compound & functional & remark & result \\
\hline
TiSi2(021) [Cmcm] deposited on ZnS(110) [F-43m] & r2SCAN+rVV10 & this method failed a lab check: work of separation & work of separation 0.828 J m-2 \\
KMgF3(110) [Pm-3m] deposited on RbNdO2(10-14) [R-3m] & r2SCAN+rVV10 & - & work of separation 0.434 J m-2; smallest cross-interface atomic separation 2.52 angstrom; interface dipole potential 1.25 eV \\